First-principles data

Within DFT-LDA, B2 PdAl in Pm-3m (-1.2% biaxial strain in the (001) plane) (remark: doubtful: the k-mesh, or the interpolation on it, may be too coarse) is found to have an E(ε) − E(0) of 0.716 meV per atom and an average in-plane stress (tensile positive) of -1.270 GPa.

Within HSE06 hybrid DFT, Ta$_{4}$GaC$_{2}$P in P$\bar{6}$m2, no. 187 is found to have a formation energy from the elements of -0.77 eV per atom.